tetragonal Hf0.5Zr0.5O2:Al,Ta (P42/nmc, 6.25% Al and 6.25% Ta relative to all cations), εxx = εyy = 0% referred to the polar phase's (001) plane, this phase's own lowest-energy orientation, one SQS realization, Hf14Zr14Al2Ta2O64 by r²SCAN+rVV10 (remark: the tetragonal cell is distorted, and is tetragonal only on average) => effective coordination number of Al 4.0, average length of bonds to Al 1.802 Å, effective coordination number of Hf 6.3, average length of bonds to Hf 2.118 Å, effective coordination number of Zr 6.3, average length of bonds to Zr 2.130 Å